formula; symmetry; system; method; result
(0 1 0) In2GaP2Sb surface; Cm, monoclinic; 8.4 Å film; HSE12s; calculated smallest direct gap 1.737 eV
La3Pt3P2; -; thin (001)-oriented layer, about 8 Å thick (on the ordered crystal's own axes), with Ag for the outermost Pt; HSE; work function 3.41 eV
(11-20) La4N2O surface; R-3m, rhombohedral; 7.2 Å film; r²SCAN; "mean distance to the nearest neighbour 2.369 Å; distance between the film's outermost nuclei 5.728 Å; shortest distance between two atoms 2.267 Å"
(0 0 1) Sr8Ca surface; I4/mmm, tetragonal; 8.8 Å film; HISS; work function 2.58 eV